Simulation summary

r2SCAN+rVV10 with HSE06 band edges gives Pnnm RuAs2(101) on Fm-3m BaO(100) a barrier height for holes going from the film to the substrate of 1.92 eV and a barrier height for electrons going from the substrate to the film of -0.312 eV.

r2SCAN+rVV10 with HSE06 band edges gives a film of PrSF(001) on RbHoS2(10-11) (remark: 4f levels left out) a barrier height for holes going from the film to the substrate of -0.173 eV and a barrier height for electrons going from the substrate to the film of -1.25 eV.

r2SCAN+rVV10 with HSE06 band edges gives a film of Gd3GaO6(110) on Si2N2O(100), fit 2 (remark: 4f levels left out) a barrier height for holes going from the film to the substrate of 0.833 eV and a barrier height for electrons going from the substrate to the film of -0.492 eV.

r2SCAN+rVV10 with HSE06 band edges predicts that a film of XeIF7(001) on Ca2ZnN2(001) has a barrier height for holes going from the film to the substrate of -1.53 eV and a barrier height for electrons going from the substrate to the film of 1.57 eV.

r2SCAN+rVV10 with HSE06 band edges gives a film of rhombohedral MoS2(0001) on InP(110), fit 3 a barrier height for holes going from the film to the substrate of -0.0707 eV and a barrier height for electrons going from the substrate to the film of -0.0419 eV.

r2SCAN+rVV10 with HSE06 band edges gives a film of cubic ZnS(110) on Na2O(110) a barrier height for holes going from the film to the substrate of 1.37 eV and a barrier height for electrons going from the substrate to the film of 1.18 eV.

r2SCAN+rVV10 with HSE06 band edges predicts that a film of SiC2N4(100) on AlGaAs2(100) [zincblende (110)], fit 3 has a barrier height for holes going from the film to the substrate of -1.83 eV and a barrier height for electrons going from the substrate to the film of 1.99 eV.

r2SCAN+rVV10 with HSE06 band edges gives a film of ThOSe(001) on Ag2SO4(111) a barrier height for holes going from the film to the substrate of 0.913 eV and a barrier height for electrons going from the substrate to the film of -0.939 eV.

r2SCAN+rVV10 with HSE06 band edges predicts that a film of rhombohedral InSe(0001) on Cs2TeCl6(110) has a barrier height for holes going from the film to the substrate of 1.28 eV and a barrier height for electrons going from the substrate to the film of -0.784 eV.

r2SCAN+rVV10 with HSE06 band edges predicts that R-3m BaTiF6(11-20) on R-3m BaNiF6(11-20) has a barrier height for holes going from the film to the substrate of -0.0659 eV and a barrier height for electrons going from the substrate to the film of 2.59 eV.

r2SCAN+rVV10 with HSE06 band edges predicts that Fm-3m Na2Se(111) on C2/c Bi2Se3O10(100) has a barrier height for holes going from the film to the substrate of 2.30 eV and a barrier height for electrons going from the substrate to the film of 0.558 eV.

r2SCAN+rVV10 with HSE06 band edges predicts that a film of GaAs(110) on cubic CdS(110) has a barrier height for holes going from the film to the substrate of 1.39 eV and a barrier height for electrons going from the substrate to the film of 0.590 eV.

r2SCAN+rVV10 with HSE06 band edges predicts that a film of rhombohedral MoS2(0001) on SnSe2(0001) has a barrier height for holes going from the film to the substrate of 0.518 eV and a barrier height for electrons going from the substrate to the film of 0.660 eV.

r2SCAN+rVV10 with HSE06 band edges predicts that a film of c-BN(110) on BaO2(110), fit 3 has a barrier height for holes going from the film to the substrate of -0.204 eV and a barrier height for electrons going from the substrate to the film of 1.73 eV.

r2SCAN+rVV10 with HSE06 band edges gives a film of PtF4(100) on MoSe2(0001), fit 2 a barrier height for holes going from the film to the substrate of -2.07 eV and a barrier height for electrons going from the substrate to the film of -0.172 eV.

r2SCAN+rVV10 with HSE06 band edges predicts that a film of MgO(100) on MoO3(100) has a barrier height for holes going from the film to the substrate of 1.91 eV and a barrier height for electrons going from the substrate to the film of 5.40 eV.